Calculated properties

compound	space group	system	functional	remark	ΔE_sub [eV]
NaHf2VF11	C2/m	Br substituting for F (site 1 of 5), 1 in 22	r2SCAN	-	3.80
orthorhombic Ni3Co3FeMn	No. 47	substitutional Cr impurity at the Mn site (Cr_Mn), 1 in every 4 substituted	r2SCAN	doubtful: the cells may differ in a second way, such as a distortion that only some of them made, so their differences needn't come from the stated change	0.97
monoclinic RhIr4	No. 12	substitutional Pt impurity at the Rh site (Pt_Rh), 1 in every 6 substituted	r2SCAN+SOC	doubtful: it includes the strain energy of another functional's geometry	0.39
tetragonal BiCa4Te2Br	No. 139	substitutional I impurity at the Te site (I_Te), 1 in every 10 substituted	LDA	doubtful	0.25
Ca2PtZn3Ga4	P-4m2	Zr substituting for Ca, 1 in 8	HSE06	doubtful	0.65
Zr2MoFe3	R-3m	Y substituting for Zr, 1 in 12	r2SCAN	-	0.80
tetragonal Al2Ir3Ta	No. 123	substitutional Ga impurity at the Al site (Ga_Al), 1 in every 8 substituted	r2SCAN	-	1.15
orthorhombic W3TaS8	No. 44	substitutional P impurity at the S site (P_S) (site 4 of 4), 1 in every 16 substituted	PET-OMat-S (machine-learned potential)	doubtful: it includes the strain energy of another functional's geometry	1.83
chalcopyrite zinc tin arsenide	-	substitutional Mg impurity at the Sn site (Mg_Sn), 1 in every 8 substituted	PBEsol	-	0.42
tetragonal AgAuMg2Ba	No. 107	substitutional K impurity at the Ba site (K_Ba), 1 in every 5 substituted	PBEsol	-	1.26
cubic Al12W	No. 204	substitutional Cd impurity at the W site (Cd_W), 1 in every 4 substituted	HSE06	doubtful	2.24
TaCr2	Fd-3m	Mo substituting for Ta, 1 in 8	PBEsol	-	0.74
orthorhombic Ga4AgSr2Ge3	No. 21	substitutional Si impurity at the Ge site (Si_Ge) (4-fold site), 1 in every 9 substituted	MACE-MPA-0 (machine-learned potential)	doubtful	0.31
orthorhombic Ga2Hf5Sb	No. 69	substitutional As impurity at the Sb site (As_Sb), 1 in every 4 substituted	PBEsol	-	-0.54
rhombohedral TaYN2	No. 166	substitutional O impurity at the N site (O_N), 1 in every 14 substituted	r2SCAN	-	-1.51
rhombohedral Au7K4Ge2	No. 166	substitutional Ga impurity at the Ge site (Ga_Ge), 1 in every 4 substituted	PET-OMat-S (machine-learned potential)	-	0.01
NbIr	Pmma	Mg substituting for Nb (site 2 of 2), 1 in 12	SevenNet-l3i5 (machine-learned potential)	-	0.21
tetragonal Ga2In6Sr	No. 123	substitutional Al impurity at the Ga site (Al_Ga), 1 in every 8 substituted	PBEsol	-	0.35
tetragonal AlAg3Au12	No. 123	substitutional In impurity at the Au site (In_Au) (site 2 of 5), 1 in every 24 substituted	PBEsol	doubtful	0.28
AuBiOS	Cmme	Sn substituting for Bi, 1 in 8	MACE-MPA-0 (machine-learned potential)	-	-0.08
triclinic Ga8Ni3Ca3	No. 2	substitutional Si impurity at the Ga site (Si_Ga) (7-fold site), 1 in every 16 substituted	r2SCAN	-	0.17
Fr2BeSe2	Ibam	Al substituting for Be, 1 in 6	SCAN+rVV10	doubtful: it includes the strain energy of another functional's geometry	1.16
D03 GaFe3	No. 225	substitutional Hg impurity at the Ga site (Hg_Ga), 1 in every 8 substituted	LDA	doubtful: it includes the strain energy of another functional's geometry	2.44
L12 Pt3Ag	Pm-3m	Ir substituting for Ag, 1 in 8	r2SCAN	-	0.31